## IrAsSe (Pmn21)
PBE with spin-orbit coupling results
valence-band-edge spin splitting Δv (PBE): 7 meV
ΔE_spin at the CBM (GGA-PBE): 158 meV
uniaxial fraction of the spin texture at the conduction band minimum in PBE: 100 %
valence-band valley splitting (PBE): 0.000 meV

## rhombohedral CsGeBr3 (R3m)
PBE with spin-orbit coupling results
valence-band-edge spin splitting Δv (PBE): 7 meV
PBE-calculated Rashba spin-orbit coupling strength at the top of the valence band: 0.43 eV Å
share of the valence edge's spins on one axis in PBE: 50 %
split-off energy of the conduction edge in PBE: 0.147 eV
ΔE_spin at the CBM (GGA-PBE): 0.000 meV